## unsupported 5-cation-layer Hf$_{0.5}$Zr$_{0.5}$O$_2$ (111) slab cleaved from the monoclinic P21/c phase, Hf and Zr in alternate planes, with 2 × (O replaced by NH) on each face per 49 Å² cell
r²SCAN+rVV10 results
remark: not checked against measurements
average surface M–O_3c bond length: 2.16 angstrom
average Bader charge on surface O atoms bonded to 3 cations: -1.34 e
average surface M–O_4c bond length: 2.21 angstrom
average Bader charge on surface O atoms bonded to 4 cations: -1.34 e